Calculated properties

HSE predicts that Cr_Mo–H_ad defect pair in a free-standing trigonal-prismatic (2H) MoS$_2$ monolayer (remark: such sites, shapes and spins missed their lab check) has a Bader charge of the Cr atom (charge -1) of 1.23 e, a distance from the H atom to its nearest neighbour, S (charge -1) of 1.35 Å, a height of the H atom above the sheet's outer atomic plane (charge -1) of 1.10 Å and a Bader charge of the H atom (charge -1) of 0.01 e. r²SCAN+rVV10 predicts that Cr replacing W ($\mathrm{Cr_{W}}$) in 2H-WSe$_2$ has a Bader charge of the Cr atom (defect charge -1) of 1.09 e. r²SCAN predicts that interstitial Cr in β-Si3N4 (P63/m) has a Bader charge of the Cr atom (defect charge +3) of 1.58 e, a Bader charge of the Cr atom (defect charge +2) of 1.33 e and a Bader charge of the Cr atom (defect charge +1) of 0.90 e. r²SCAN predicts that Cr replacing Ge ($\mathrm{Cr_{Ge}}$) in zinc-blende GeSi (F$\bar{4}$3m) has a Bader charge of the Cr atom (defect charge 0) of 0.64 e and a Bader charge of the Cr atom (defect charge -1) of 0.62 e. r²SCAN+rVV10 gives a top Cr atom (originally bonded to 5 O) carrying 1 acac (the surface has 1 H on its O atoms) on pristine Cr$_2$O$_3$(01$\bar{1}$2) surface (1.32 nm^2 surface supercell) a Bader charge of the Cr atom of 1.87 e, a total Bader charge of the ligands of -0.67 e, an outward displacement of the Cr atom of 0.10 Å, a length of the Cr atom's shortest bond to the surface of 1.90 Å and a number of the Cr atom's remaining bonds to the surface of 5. r²SCAN gives Cr in an interstitial position ($\mathrm{Cr_{i}}$) in ferroelectric orthorhombic HfO$_2$ a Bader charge of the Cr atom (defect charge +5) of 2.13 e, a Bader charge of the Cr atom (defect charge +4) of 1.97 e, a Bader charge of the Cr atom (defect charge +3) of 1.75 e, a Bader charge of the Cr atom (defect charge +2) of 1.42 e, a Bader charge of the Cr atom (defect charge +1) of 1.11 e and a Bader charge of the Cr atom (defect charge 0) of 0.87 e. r²SCAN predicts that Cr in an interstitial position ($\mathrm{Cr_{i}}$) in B-Ta$_2$O$_5$ (C2/c) has a Bader charge of the Cr atom (defect charge +6) of 2.27 e, a Bader charge of the Cr atom (defect charge +5) of 2.19 e, a Bader charge of the Cr atom (defect charge +4) of 2.06 e, a Bader charge of the Cr atom (defect charge +3) of 1.85 e, a Bader charge of the Cr atom (defect charge +2) of 1.68 e and a Bader charge of the Cr atom (defect charge +1) of 1.50 e. r²SCAN predicts that Cr replacing Al ($\mathrm{Cr_{Al}}$) in Al$_7$ScN$_8$ (Cm) (atomically ordered alloy, substitution at the 2a Wyckoff site, 4 neighbouring N atoms, average site–N distance 1.91 Å) has a Bader charge of the Cr atom (defect charge +3) of 1.90 e, a Bader charge of the Cr atom (defect charge +2) of 1.84 e, a Bader charge of the Cr atom (defect charge +1) of 1.75 e, a Bader charge of the Cr atom (defect charge 0) of 1.58 e, a Bader charge of the Cr atom (defect charge -1) of 1.28 e and a Bader charge of the Cr atom (defect charge -2) of 0.87 e.